Relaxed structures from a DFT study of interstitial N at the Si core of the basal 90° Shockley partial in SiC (P63mc)

They can include metastable forms and reference structures, such as a clean host or a free molecule. Learned potentials proposed many of the starting structures, and made any amorphous part.

The defect in the dipole's cell (C448NSi448, charge +2, net moment 1 μB), relaxed in r2SCAN:
897
Lattice="19.5304 -20.1947 -1.4829 17.7455 20.1947 1.5496 0 0 12.3107" pbc="T T T"
C 7.009 -2.98 -0.083
Si 5.331 -2.254 -0.096
C 19.102 -17.969 0.004
Si 20.905 -17.345 -0.01
C 20.986 -15.452 0.006
C 15.694 -15.421 0.018
Si 17.471 -14.796 0.016
Si 22.78 -14.829 0.006
C 17.502 -12.906 0.026
C 22.817 -12.923 0.026
Si 15.742 -12.27 0.03
Si 21.045 -12.287 0.027
Si 26.391 -12.32 0.046
C 10.431 -10.417 0.028
C 15.738 -10.394 0.04
C 21.054 -10.392 0.039
C 26.4 -10.4 0.049
Si 13.966 -9.774 0.04
Si 19.275 -9.759 0.042
Si 24.62 -9.754 0.045
C 8.648 -7.953 0.004
Si 10.42 -7.355 0.038
C 31.81 -5.312 0.05
Si 6.934 -4.852 -0.032
C 33.732 -2.811 0.032
Si 31.975 -2.155 0.047
C 13.942 -7.898 0.052
C 19.251 -7.863 0.053
C 24.617 -7.834 0.052
C 29.974 -7.828 0.059
Si 15.696 -7.256 0.057
Si 21.022 -7.234 0.054
Si 26.4 -7.19 0.056
C 10.411 -5.508 0.06
C 15.644 -5.374 0.074
C 20.971 -5.34 0.062
C 26.389 -5.258 0.062
Si 12.137 -4.817 0.079
Si 17.39 -4.728 0.071
Si 22.738 -4.699 0.059
Si 28.195 -4.613 0.061
C 12.082 -2.933 0.123
C 17.276 -2.836 0.084
C 22.63 -2.801 0.06
C 28.204 -2.638 0.064
Si 15.479 -2.218 0.104
Si 20.796 -2.193 0.067
Si 26.272 -2.137 0.119
C 15.255 -0.334 0.127
C 20.598 -0.308 0.063
Si 18.776 0.323 0.081
Si 24.148 0.373 0.07
Si 10.318 -2.407 0.153
Si 13.426 0.279 0.183
C 9.895 -0.574 0.45
C 26.017 -0.265 0.351
C 8.307 -0.559 1.102
Si 7.889 -2.392 1.442
C 2.927 -0.319 1.436
Si 4.759 0.292 1.379
C 4.939 2.182 1.442
Si 6.78 2.766 1.443
Si 18.247 -17.33 1.544
C 23.659 -15.473 1.54
Si 20.115 -14.812 1.548
Si 7.767 -7.35 1.537
C 7.778 -5.495 1.521
C 4.434 -2.876 1.456
Si 2.711 -2.214 1.467
C 29.66 -0.216 1.507
C 6.822 4.675 1.497
Si 10.432 10.431 1.546
C 15.798 12.312 1.541
C 21.1 12.281 1.536
Si 17.585 12.931 1.536
Si 22.872 12.887 1.535
Si 12.242 12.97 1.54
C 17.641 14.826 1.522
C 22.907 14.763 1.515
Si 14.101 15.482 1.527
Si 19.434 15.451 1.512
C 19.549 17.349 1.486
Si 17.808 17.996 1.499
C 18.329 -15.441 1.552
Si 14.84 -14.769 1.558
C 14.86 -12.891 1.567
C 20.153 -12.914 1.563
C 25.49 -12.948 1.578
Si 13.096 -12.268 1.568
Si 18.387 -12.281 1.567
Si 23.715 -12.3 1.569
C 13.09 -10.405 1.575
C 18.39 -10.393 1.578
C 23.726 -10.393 1.58
Si 11.315 -9.804 1.57
Si 16.616 -9.762 1.581
Si 21.942 -9.76 1.581
Si 27.292 -9.757 1.592
C 11.302 -7.945 1.577
C 16.589 -7.874 1.593
C 21.926 -7.856 1.591
C 27.296 -7.826 1.594
Si 13.054 -7.295 1.592
Si 18.351 -7.243 1.594
Si 23.702 -7.224 1.592
Si 29.081 -7.188 1.6
C 13.018 -5.423 1.614
C 18.295 -5.355 1.606
C 23.66 -5.324 1.598
C 29.096 -5.251 1.601
Si 9.541 -4.917 1.6
Si 14.751 -4.75 1.617
Si 20.051 -4.718 1.602
Si 25.438 -4.681 1.608
Si 30.927 -4.672 1.594
C 14.651 -2.859 1.642
C 19.935 -2.823 1.605
C 25.344 -2.789 1.623
C 31 -2.768 1.586
Si 18.122 -2.203 1.619
Si 23.486 -2.177 1.601
Si 34.661 -2.186 1.573
Si 29.219 -2.084 1.589
C 17.922 -0.317 1.622
C 23.256 -0.29 1.583
C 34.856 -0.289 1.573
Si 21.427 0.335 1.594
Si 36.678 0.336 1.552
Si 31.431 0.395 1.56
C 10.511 2.085 1.644
C 15.942 2.202 1.627
C 21.265 2.225 1.592
C 31.593 2.278 1.564
C 26.446 2.367 1.586
Si 12.305 2.769 1.637
Si 17.702 2.838 1.607
Si 22.999 2.874 1.577
Si 33.372 2.891 1.563
Si 28.178 3.02 1.56
C 12.239 4.672 1.596
C 17.619 4.726 1.586
C 22.934 4.753 1.571
C 28.189 4.861 1.56
Si 8.629 5.284 1.56
Si 14.022 5.331 1.59
Si 19.381 5.365 1.577
Si 24.677 5.416 1.56
Si 29.957 5.459 1.569
C 8.638 7.218 1.555
C 13.994 7.24 1.571
C 19.343 7.257 1.565
C 24.653 7.286 1.564
C 29.959 7.321 1.575
Si 12.206 7.862 1.567
Si 17.56 7.88 1.566
Si 22.874 7.89 1.562
Si 28.185 7.924 1.574
C 12.209 9.778 1.553
C 17.552 9.771 1.554
C 22.861 9.761 1.555
Si 15.777 10.407 1.553
Si 21.091 10.395 1.551
Si 26.399 10.381 1.563
C 9.556 -3.088 1.664
Si 12.866 -2.259 1.67
Si 16.105 0.309 1.652
C 12.577 -0.377 1.75
Si 10.704 0.185 1.887
Si 26.621 0.538 1.905
Si 7.492 0.206 2.751
C 5.617 -0.361 2.888
Si 28.777 0.561 2.945
Si 6.934 -4.853 3.046
C 7.009 -2.98 2.995
Si 5.332 -2.254 2.982
Si 2.072 0.321 2.985
C 7.686 2.104 2.971
C 2.241 2.212 3.004
Si 4.059 2.824 2.99
Si 5.933 5.329 3.038
Si 22.069 15.421 3.046
C 16.885 17.366 3.044
C 19.101 -17.97 3.077
Si 20.905 -17.345 3.065
C 20.985 -15.452 3.083
C 15.688 -15.422 3.097
Si 17.468 -14.798 3.093
Si 22.78 -14.829 3.083
C 17.501 -12.907 3.104
C 22.817 -12.924 3.104
Si 15.741 -12.27 3.107
Si 21.045 -12.289 3.104
Si 26.391 -12.321 3.124
C 10.431 -10.418 3.105
C 15.738 -10.394 3.117
C 21.053 -10.394 3.117
C 26.4 -10.401 3.128
Si 13.965 -9.774 3.116
Si 19.274 -9.761 3.119
Si 24.619 -9.758 3.123
C 8.648 -7.953 3.081
C 13.942 -7.898 3.128
C 19.249 -7.865 3.131
C 24.613 -7.84 3.13
C 29.972 -7.829 3.14
Si 10.42 -7.355 3.114
Si 15.696 -7.256 3.134
Si 21.019 -7.237 3.131
Si 26.397 -7.199 3.135
C 10.412 -5.507 3.137
C 20.965 -5.343 3.14
C 26.378 -5.278 3.142
C 31.805 -5.311 3.136
Si 17.39 -4.727 3.149
Si 22.731 -4.707 3.137
Si 28.168 -4.602 3.132
C 22.614 -2.808 3.137
C 33.715 -2.803 3.116
C 28.144 -2.615 3.123
Si 20.783 -2.191 3.143
Si 31.945 -2.151 3.127
C 20.57 -0.306 3.132
C 32.168 -0.255 3.133
Si 34.011 0.358 3.116
C 18.609 2.215 3.145
C 34.196 2.242 3.104
C 23.87 2.256 3.132
C 29.02 2.392 3.09
Si 9.547 2.691 3.137
Si 20.357 2.852 3.13
Si 25.57 2.973 3.101
Si 30.775 2.957 3.098
C 9.53 4.625 3.116
C 14.938 4.71 3.133
C 20.282 4.736 3.116
C 25.557 4.819 3.115
C 30.816 4.82 3.106
Si 11.323 5.294 3.127
Si 16.711 5.354 3.123
Si 22.033 5.382 3.108
Si 27.313 5.458 3.108
C 11.313 7.219 3.107
C 16.674 7.252 3.107
C 22.001 7.264 3.102
C 27.303 7.315 3.112
Si 9.533 7.86 3.094
Si 14.886 7.872 3.107
Si 20.222 7.884 3.102
Si 25.525 7.909 3.103
C 9.539 9.786 3.085
C 14.883 9.774 3.094
C 20.21 9.766 3.092
C 25.514 9.767 3.1
Si 13.106 10.415 3.091
Si 18.439 10.403 3.09
Si 23.74 10.384 3.092
C 13.124 12.333 3.083
C 18.457 12.3 3.077
C 23.74 12.256 3.078
Si 14.919 12.944 3.079
Si 20.235 12.918 3.072
C 14.97 14.845 3.069
C 20.287 14.807 3.054
Si 16.776 15.465 3.059
C 15.644 -5.373 3.152
Si 12.138 -4.817 3.157
C 12.083 -2.933 3.2
C 17.277 -2.835 3.16
Si 10.319 -2.407 3.23
Si 15.479 -2.218 3.181
Si 26.193 -2.133 3.162
C 15.256 -0.333 3.204
Si 18.762 0.323 3.153
Si 23.96 0.365 3.161
C 13.247 2.171 3.187
Si 15.02 2.818 3.163
C 25.733 -0.276 3.259
Si 13.427 0.279 3.26
C 9.896 -0.574 3.527
C 8.308 -0.56 4.18
C 4.434 -2.876 4.533
Si 7.889 -2.392 4.52
Si 2.711 -2.214 4.544
C 2.926 -0.319 4.512
Si 4.759 0.291 4.456
C 4.939 2.182 4.519
Si 6.78 2.765 4.521
Si 18.251 -17.329 4.617
C 23.659 -15.473 4.617
C 18.331 -15.44 4.628
Si 14.842 -14.767 4.639
Si 20.116 -14.811 4.625
C 14.861 -12.889 4.645
C 20.154 -12.914 4.641
Si 13.097 -12.264 4.644
Si 18.388 -12.28 4.644
Si 23.715 -12.3 4.647
Si 11.315 -9.802 4.646
Si 7.767 -7.349 4.614
C 7.779 -5.495 4.599
Si 34.66 -2.184 4.646
C 34.86 -0.289 4.638
Si 36.678 0.335 4.622
C 31.566 2.291 4.648
Si 33.36 2.891 4.642
C 6.822 4.674 4.575
C 28.184 4.84 4.65
Si 8.629 5.284 4.638
Si 24.663 5.435 4.645
C 8.638 7.217 4.632
C 13.995 7.24 4.649
C 19.343 7.257 4.643
C 24.647 7.298 4.642
Si 12.206 7.862 4.644
Si 17.56 7.88 4.644
Si 22.87 7.896 4.64
C 12.208 9.778 4.631
C 17.552 9.772 4.631
C 22.859 9.764 4.632
Si 10.431 10.431 4.626
Si 15.777 10.407 4.63
Si 21.09 10.397 4.628
Si 26.399 10.381 4.639
C 15.798 12.312 4.619
C 21.1 12.283 4.614
Si 17.584 12.932 4.613
Si 22.872 12.887 4.613
Si 12.24 12.972 4.623
C 17.641 14.826 4.599
C 22.907 14.762 4.593
Si 14.093 15.487 4.608
Si 19.434 15.452 4.589
C 19.548 17.35 4.563
Si 17.806 17.995 4.576
C 17.998 19.891 4.564
C 25.49 -12.948 4.656
C 13.09 -10.403 4.651
C 18.39 -10.393 4.656
C 23.725 -10.394 4.659
Si 16.616 -9.76 4.657
Si 21.942 -9.761 4.658
Si 27.292 -9.758 4.67
C 11.302 -7.944 4.654
C 16.588 -7.873 4.671
C 21.924 -7.857 4.669
C 27.295 -7.828 4.674
Si 13.054 -7.294 4.669
Si 18.351 -7.243 4.672
Si 23.701 -7.225 4.67
Si 29.076 -7.181 4.676
C 13.019 -5.422 4.691
C 18.294 -5.355 4.685
C 23.656 -5.325 4.677
C 29.08 -5.236 4.676
Si 9.541 -4.917 4.678
Si 14.751 -4.75 4.695
Si 20.05 -4.717 4.681
Si 25.432 -4.681 4.681
Si 30.906 -4.653 4.669
C 9.556 -3.087 4.741
C 14.652 -2.858 4.721
C 19.932 -2.822 4.686
C 25.327 -2.785 4.689
C 30.948 -2.729 4.662
Si 12.867 -2.259 4.748
Si 18.12 -2.201 4.698
Si 23.456 -2.175 4.682
Si 29.125 -2.065 4.671
C 17.918 -0.315 4.702
C 23.141 -0.293 4.678
C 29.299 -0.162 4.666
Si 16.103 0.31 4.731
Si 21.366 0.335 4.683
Si 31.321 0.431 4.654
Si 26.34 0.537 4.709
C 10.512 2.085 4.722
C 15.94 2.202 4.705
C 21.244 2.228 4.673
C 26.455 2.341 4.657
Si 12.305 2.768 4.715
Si 17.7 2.838 4.685
Si 22.973 2.886 4.662
Si 28.202 2.993 4.652
C 12.24 4.672 4.674
C 17.618 4.726 4.664
C 22.924 4.762 4.651
Si 14.023 5.331 4.668
Si 19.38 5.366 4.655
Si 29.955 5.451 4.65
C 29.956 7.316 4.655
Si 28.184 7.924 4.651
C 12.579 -0.377 4.828
Si 10.705 0.185 4.965
Si 7.492 0.206 5.829
C 5.617 -0.361 5.965
C 7.686 2.104 6.049
Si 20.906 -17.345 6.142
Si 6.934 -4.852 6.124
C 7.01 -2.98 6.072
Si 5.332 -2.254 6.059
Si 2.071 0.321 6.061
C 2.24 2.212 6.08
Si 4.058 2.824 6.067
Si 5.933 5.329 6.115
Si 20.234 12.918 6.149
C 14.97 14.846 6.145
C 20.287 14.807 6.131
Si 22.069 15.422 6.124
Si 16.776 15.466 6.136
C 16.884 17.366 6.12
C 19.102 -17.969 6.153
C 20.986 -15.452 6.16
C 15.701 -15.416 6.174
Si 17.475 -14.794 6.17
Si 22.781 -14.829 6.161
C 17.505 -12.904 6.181
C 22.817 -12.923 6.182
Si 15.745 -12.266 6.184
Si 21.045 -12.288 6.182
Si 26.391 -12.32 6.202
C 10.43 -10.413 6.182
C 15.739 -10.391 6.194
C 21.053 -10.393 6.195
C 26.4 -10.4 6.206
Si 13.966 -9.772 6.193
Si 19.273 -9.76 6.197
Si 24.619 -9.756 6.201
C 8.648 -7.951 6.159
C 13.942 -7.897 6.206
C 19.249 -7.864 6.209
C 24.613 -7.838 6.208
C 29.971 -7.824 6.215
Si 10.42 -7.354 6.192
Si 15.697 -7.255 6.212
Si 21.019 -7.236 6.209
Si 26.396 -7.195 6.212
C 10.412 -5.507 6.215
C 15.645 -5.373 6.23
C 20.964 -5.343 6.219
C 26.377 -5.271 6.218
C 31.803 -5.309 6.203
Si 12.138 -4.816 6.234
Si 17.391 -4.726 6.228
Si 22.729 -4.706 6.218
Si 28.167 -4.593 6.219
C 17.279 -2.833 6.241
C 22.609 -2.809 6.223
C 33.714 -2.802 6.186
C 28.143 -2.605 6.229
Si 20.778 -2.19 6.227
Si 26.191 -2.125 6.214
Si 31.944 -2.148 6.189
C 20.55 -0.306 6.23
C 25.731 -0.266 6.17
C 32.173 -0.252 6.169
Si 18.752 0.323 6.242
Si 23.945 0.368 6.201
Si 34.015 0.359 6.165
C 18.602 2.215 6.226
C 34.203 2.244 6.173
C 23.867 2.26 6.195
C 29.02 2.397 6.213
Si 9.547 2.691 6.215
Si 15.02 2.818 6.242
Si 20.348 2.855 6.212
Si 25.568 2.981 6.202
Si 30.779 2.959 6.199
C 9.53 4.625 6.194
C 14.939 4.71 6.211
C 20.277 4.738 6.196
C 25.553 4.828 6.178
C 30.818 4.823 6.193
Si 11.323 5.294 6.205
Si 16.711 5.354 6.202
Si 22.027 5.387 6.189
Si 27.31 5.467 6.187
C 11.313 7.219 6.185
C 16.674 7.252 6.186
C 21.998 7.268 6.18
C 27.3 7.323 6.188
Si 9.533 7.86 6.172
Si 14.886 7.872 6.185
Si 20.22 7.885 6.18
Si 25.524 7.917 6.18
C 9.538 9.785 6.163
C 14.883 9.773 6.171
C 20.208 9.767 6.169
C 25.514 9.773 6.178
Si 13.106 10.415 6.169
Si 18.438 10.404 6.168
Si 23.739 10.387 6.17
C 13.125 12.331 6.16
C 18.457 12.3 6.154
C 23.74 12.258 6.156
Si 14.919 12.945 6.156
C 12.083 -2.932 6.278
Si 10.319 -2.407 6.308
Si 15.48 -2.217 6.26
C 15.258 -0.332 6.285
Si 13.428 0.279 6.339
C 13.248 2.171 6.265
Si 28.77 0.569 6.39
C 9.896 -0.574 6.605
C 8.308 -0.56 7.258
Si 4.758 0.292 7.533
Si 26.61 0.545 7.547
C 4.434 -2.876 7.611
Si 7.889 -2.392 7.598
Si 2.711 -2.214 7.621
C 2.926 -0.319 7.589
C 4.938 2.182 7.596
Si 6.78 2.765 7.598
C 19.548 17.35 7.64
C 17.997 19.892 7.637
Si 18.259 -17.326 7.698
C 23.659 -15.473 7.695
C 18.335 -15.438 7.707
Si 14.857 -14.753 7.714
Si 20.119 -14.81 7.704
C 14.868 -12.88 7.722
C 20.155 -12.912 7.719
C 25.49 -12.948 7.734
Si 13.101 -12.259 7.723
Si 18.389 -12.279 7.722
Si 23.715 -12.299 7.725
C 13.091 -10.399 7.73
C 18.39 -10.392 7.734
C 23.726 -10.392 7.737
Si 11.315 -9.801 7.725
Si 16.616 -9.76 7.736
Si 21.943 -9.758 7.736
Si 27.292 -9.755 7.748
C 11.302 -7.943 7.732
C 16.589 -7.872 7.749
C 21.927 -7.854 7.746
Si 7.766 -7.349 7.692
Si 13.054 -7.294 7.747
Si 23.703 -7.219 7.748
C 7.779 -5.495 7.677
Si 30.923 -4.664 7.744
C 30.993 -2.758 7.739
Si 34.662 -2.185 7.719
C 34.856 -0.288 7.705
Si 36.678 0.336 7.694
Si 31.444 0.404 7.743
C 21.248 2.229 7.748
C 31.613 2.287 7.725
C 26.447 2.397 7.716
Si 22.977 2.885 7.737
Si 33.384 2.896 7.718
Si 28.188 3.049 7.735
C 6.822 4.674 7.652
C 17.618 4.726 7.744
C 22.925 4.763 7.726
C 28.19 4.882 7.734
Si 8.629 5.284 7.715
Si 14.023 5.331 7.746
Si 19.38 5.366 7.736
Si 24.661 5.445 7.718
Si 29.962 5.47 7.731
C 8.638 7.217 7.71
C 13.994 7.24 7.727
C 19.343 7.258 7.722
C 24.646 7.306 7.717
C 29.96 7.33 7.733
Si 12.206 7.862 7.722
Si 17.56 7.88 7.722
Si 22.869 7.899 7.718
Si 28.185 7.93 7.729
C 12.208 9.779 7.709
C 17.552 9.772 7.709
C 22.857 9.767 7.71
Si 10.431 10.433 7.702
Si 15.777 10.408 7.708
Si 21.089 10.398 7.706
Si 26.398 10.383 7.718
C 15.799 12.312 7.695
C 21.099 12.283 7.691
Si 17.585 12.932 7.691
Si 22.871 12.888 7.69
Si 12.24 12.974 7.694
C 17.641 14.826 7.676
C 22.907 14.763 7.67
Si 14.093 15.488 7.681
Si 19.434 15.452 7.667
Si 17.807 17.996 7.651
C 27.296 -7.822 7.752
Si 18.352 -7.242 7.75
Si 29.078 -7.18 7.754
C 13.019 -5.422 7.769
C 18.295 -5.354 7.764
C 23.661 -5.318 7.756
C 29.09 -5.234 7.754
Si 9.541 -4.917 7.755
Si 14.751 -4.75 7.773
Si 20.052 -4.716 7.762
Si 25.437 -4.665 7.754
C 9.556 -3.088 7.819
C 14.652 -2.858 7.798
C 19.935 -2.822 7.771
C 25.342 -2.768 7.759
Si 12.866 -2.259 7.825
Si 18.122 -2.201 7.781
Si 23.472 -2.169 7.758
Si 29.214 -2.059 7.756
C 17.921 -0.316 7.792
C 23.185 -0.287 7.75
C 29.676 -0.195 7.814
Si 16.104 0.31 7.815
Si 21.391 0.338 7.76
C 10.512 2.085 7.8
C 15.94 2.202 7.785
Si 12.305 2.769 7.793
Si 17.7 2.838 7.767
C 12.24 4.672 7.752
C 12.578 -0.376 7.906
Si 10.705 0.185 8.042
Si 7.491 0.206 8.906
C 5.616 -0.361 9.043
Si 5.331 -2.254 9.137
C 25.821 -0.238 9.086
Si 2.072 0.321 9.137
C 7.686 2.104 9.126
Si 4.059 2.825 9.144
C 19.108 -17.968 9.234
Si 20.909 -17.344 9.221
C 20.988 -15.451 9.239
Si 17.476 -14.794 9.25
Si 22.781 -14.828 9.239
C 8.648 -7.951 9.237
Si 6.934 -4.852 9.201
C 7.009 -2.98 9.15
C 2.241 2.212 9.158
Si 25.562 3.01 9.232
C 25.55 4.853 9.25
Si 5.933 5.329 9.193
Si 9.533 7.861 9.249
C 9.538 9.787 9.24
C 14.883 9.774 9.249
C 20.209 9.767 9.247
Si 13.106 10.416 9.245
Si 18.439 10.404 9.245
Si 23.738 10.388 9.248
C 13.124 12.334 9.235
C 18.457 12.3 9.231
C 23.739 12.259 9.234
Si 14.92 12.945 9.232
Si 20.234 12.918 9.227
C 14.97 14.845 9.22
C 20.287 14.807 9.209
Si 22.07 15.422 9.201
Si 16.777 15.466 9.213
C 16.885 17.366 9.195
C 15.7 -15.417 9.252
C 17.505 -12.904 9.26
C 22.817 -12.923 9.26
Si 15.745 -12.266 9.264
Si 21.046 -12.286 9.261
Si 26.391 -12.32 9.279
C 10.431 -10.412 9.261
C 15.739 -10.391 9.274
C 21.054 -10.391 9.274
C 26.4 -10.399 9.283
Si 13.966 -9.772 9.273
Si 19.275 -9.759 9.275
Si 24.621 -9.753 9.278
C 13.942 -7.897 9.285
C 19.252 -7.862 9.287
C 24.618 -7.831 9.286
C 29.974 -7.827 9.291
Si 10.42 -7.354 9.27
Si 15.696 -7.255 9.29
Si 21.023 -7.233 9.287
Si 26.4 -7.184 9.29
C 10.411 -5.507 9.293
C 15.644 -5.373 9.308
C 20.971 -5.339 9.297
C 31.81 -5.31 9.286
C 26.386 -5.249 9.295
Si 12.137 -4.817 9.312
Si 17.39 -4.727 9.306
Si 22.738 -4.697 9.297
Si 28.182 -4.588 9.294
C 17.277 -2.835 9.32
C 22.63 -2.799 9.306
C 33.732 -2.81 9.268
C 28.18 -2.569 9.295
Si 15.479 -2.218 9.338
Si 20.795 -2.19 9.308
Si 31.975 -2.152 9.268
Si 26.226 -2.075 9.274
C 20.593 -0.305 9.316
C 32.251 -0.26 9.275
Si 18.773 0.324 9.325
Si 24.05 0.378 9.25
Si 34.057 0.357 9.26
Si 28.95 0.613 9.31
C 13.248 2.171 9.343
C 18.612 2.215 9.306
C 34.217 2.245 9.257
C 23.877 2.266 9.264
C 29.088 2.448 9.264
Si 9.546 2.691 9.292
Si 15.02 2.818 9.321
Si 20.36 2.852 9.292
Si 30.826 2.992 9.257
C 9.53 4.625 9.271
C 14.938 4.71 9.289
C 20.282 4.736 9.276
C 30.84 4.846 9.266
Si 11.322 5.295 9.282
Si 16.711 5.354 9.281
Si 22.034 5.383 9.269
Si 27.307 5.486 9.265
C 11.313 7.22 9.263
C 16.674 7.253 9.264
C 22.001 7.266 9.259
C 27.3 7.336 9.268
Si 14.886 7.873 9.263
Si 20.222 7.884 9.259
Si 25.522 7.917 9.261
C 25.512 9.773 9.257
C 12.082 -2.933 9.356
Si 10.318 -2.407 9.385
C 15.256 -0.333 9.364
Si 13.427 0.279 9.418
C 9.895 -0.574 9.683
Si 26.865 0.661 10.23
C 8.307 -0.559 10.335
Si 4.757 0.292 10.611
C 4.433 -2.876 10.689
Si 7.888 -2.392 10.675
Si 2.71 -2.214 10.699
C 2.924 -0.318 10.668
C 4.938 2.182 10.674
C 26.469 2.408 10.721
Si 6.78 2.766 10.676
C 6.822 4.675 10.73
C 22.907 14.763 10.748
Si 19.434 15.452 10.744
C 19.549 17.35 10.717
Si 17.808 17.996 10.729
C 17.998 19.893 10.713
Si 18.258 -17.328 10.777
C 23.659 -15.473 10.773
C 18.334 -15.439 10.786
Si 14.844 -14.768 10.792
Si 20.118 -14.81 10.782
C 14.861 -12.89 10.799
C 20.155 -12.912 10.797
C 25.49 -12.948 10.811
Si 13.099 -12.261 10.801
Si 18.389 -12.279 10.801
Si 23.715 -12.298 10.803
C 13.091 -10.401 10.809
C 18.391 -10.392 10.812
C 23.727 -10.391 10.814
Si 11.315 -9.802 10.803
Si 16.616 -9.76 10.815
Si 21.945 -9.756 10.814
Si 27.293 -9.755 10.825
C 11.302 -7.944 10.81
C 16.589 -7.873 10.827
C 21.932 -7.849 10.824
C 27.298 -7.821 10.827
Si 7.767 -7.349 10.77
Si 13.054 -7.294 10.825
Si 18.352 -7.242 10.828
Si 23.711 -7.211 10.825
Si 29.082 -7.185 10.828
C 7.778 -5.495 10.754
C 13.018 -5.423 10.847
C 18.295 -5.355 10.84
C 23.676 -5.303 10.832
C 29.097 -5.242 10.826
Si 9.541 -4.917 10.833
Si 20.052 -4.717 10.837
Si 30.924 -4.663 10.823
Si 25.454 -4.638 10.836
C 19.936 -2.823 10.844
C 25.387 -2.707 10.85
C 30.989 -2.733 10.815
Si 23.508 -2.156 10.84
Si 34.674 -2.185 10.801
Si 29.205 -2.087 10.829
C 23.305 -0.274 10.836
C 34.887 -0.29 10.795
N 29.726 -0.149 10.816
Si 21.454 0.34 10.845
Si 36.692 0.336 10.779
Si 31.494 0.41 10.807
C 21.267 2.227 10.829
C 31.606 2.283 10.802
Si 17.704 2.838 10.843
Si 23 2.874 10.814
Si 33.388 2.896 10.799
Si 28.202 3.057 10.785
C 12.239 4.672 10.829
C 17.619 4.726 10.821
C 22.934 4.755 10.807
C 28.197 4.887 10.802
Si 8.629 5.284 10.793
Si 14.022 5.331 10.824
Si 19.382 5.365 10.813
Si 24.672 5.43 10.803
Si 29.967 5.472 10.803
C 8.638 7.218 10.788
C 13.994 7.24 10.804
C 19.343 7.257 10.799
C 24.65 7.296 10.802
C 29.962 7.332 10.81
Si 12.206 7.862 10.8
Si 17.56 7.88 10.8
Si 22.873 7.894 10.797
Si 28.186 7.931 10.808
C 12.208 9.779 10.786
C 17.552 9.772 10.787
C 22.859 9.764 10.788
Si 10.432 10.432 10.779
Si 15.778 10.407 10.785
Si 21.09 10.397 10.784
Si 26.398 10.383 10.796
C 15.799 12.312 10.772
C 21.1 12.283 10.769
Si 17.585 12.931 10.768
Si 22.871 12.888 10.769
Si 12.242 12.972 10.775
C 17.641 14.826 10.753
Si 14.101 15.483 10.76
Si 14.75 -4.75 10.851
C 9.556 -3.088 10.896
C 14.65 -2.859 10.876
Si 12.865 -2.259 10.903
Si 18.124 -2.203 10.856
C 17.925 -0.318 10.864
Si 16.106 0.309 10.89
C 10.511 2.085 10.878
C 15.943 2.202 10.862
Si 12.305 2.769 10.871
C 12.577 -0.377 10.984
Si 10.704 0.185 11.12
C 27.207 0.012 11.848
Si 7.491 0.206 11.984
C 5.616 -0.361 12.12
Si 2.072 0.321 12.22
C 7.686 2.104 12.204
C 2.241 2.212 12.238
Si 4.059 2.825 12.223
C 32.248 -0.262 12.34
Si 34.056 0.355 12.334
Si 28.9 0.515 12.306
C 34.215 2.243 12.336
C 29.02 2.366 12.32
Si 25.608 2.926 12.319
Si 30.784 2.954 12.34
C 9.53 4.625 12.349
C 25.571 4.798 12.331
C 30.819 4.818 12.34
Si 5.933 5.329 12.271
Si 22.036 5.38 12.343
Si 27.31 5.473 12.339
C 11.313 7.22 12.34
C 16.674 7.252 12.341
C 22.001 7.263 12.336
C 27.301 7.327 12.344
Si 9.533 7.861 12.327
Si 14.886 7.872 12.34
Si 20.222 7.883 12.336
Si 25.525 7.915 12.338
C 9.539 9.787 12.318
C 14.884 9.774 12.327
C 20.21 9.766 12.325
C 25.513 9.771 12.335
Si 13.107 10.414 12.323
Si 18.439 10.403 12.323
Si 23.739 10.386 12.325
C 13.126 12.33 12.314
C 18.457 12.3 12.309
C 23.739 12.257 12.311
Si 14.921 12.943 12.311
Si 20.235 12.918 12.305
C 14.974 14.843 12.3
C 20.287 14.807 12.287
Si 22.069 15.422 12.279
Si 16.78 15.464 12.291
C 16.892 17.363 12.275
C 13.248 2.171 12.42
C 18.615 2.214 12.381
C 23.9 2.25 12.35
Si 9.546 2.691 12.37
Si 15.02 2.818 12.397
Si 20.364 2.851 12.365
C 14.938 4.71 12.366
C 20.284 4.735 12.352
Si 11.322 5.295 12.36
Si 16.711 5.354 12.357
C 17.999 19.892 13.8
